NaLi2Ca6N3Te3 in C2/m, #12
functional: PBEsol
remark: doubtful: it relaxed to a cell whose proportions differ from the given one's by over 8%
mixing enthalpy with respect to P4/mmm LiCa2NTe and P4/mmm NaCa2NTe: 0.146 meV atom⁻¹